formula	symmetry	system	theory	remark	formation enthalpy [eV/atom]	experimental value
HfO4Ta	P2/m	-	DFT (LDA)	doubtful: it includes the strain energy of another functional's geometry	-3.15	-
Hf2Ni3CuGa2	P3m1	-	DFT (r2SCAN)	-	-0.56	-
B2W	R-3m	-	PET-OMAD-S (machine-learned potential)	-	-0.38	-
NbCoSi	Pnma	-	optB86b-vdW	doubtful: it includes the strain energy of another functional's geometry	-0.73	-
TaPtSe4	P-3m1	1 + 1 superlattice	r²SCAN+D3(BJ)	-	-0.65	-
CaSi2	I41/amd	-	DFT (r2SCAN)	-	-0.41	CaSi2 (C12, R-3m): formation enthalpy = -151 kJ/mol, or -0.522 eV/atom (298 K)
Ag2Mg3Sr	P6/mmm	-	WC	doubtful: it includes the strain energy of another functional's geometry	-0.21	-
ordered Hg0.5Zn0.25Cd0.25S	Cm	1 + 1 superlattice	AM05	doubtful: it includes the strain energy of another functional's geometry	-0.42	-
SbSnTi4	P-3m1	2 + 2 superlattice	SevenNet-0 (machine-learned potential)	-	-0.45	-
ScCoB2	Amm2	-	hybrid DFT (HSE06)	doubtful: it relaxed to a cell whose proportions differ from the given one's by over 8%	-0.16	-
NiPdB	P4/mbm	1 + 1 superlattice	rev-vdW-DF2	doubtful: it includes the strain energy of another functional's geometry	-0.14	-
CaCoSi	P4/nmm	-	DFT (PBEsol)	-	-0.58	-